Computed values

DFT (r2SCAN) predicts that ScHf3C4 (Pm-3m) has a volumetric mass density of 10.44 g/cc, a signed distance to the hull of all other phases (positive above) of 49 meV atom⁻¹, an E_coh of 7.61 eV atom⁻¹ and a total density of states (TDOS) at EF of 0.27 per eV per atom.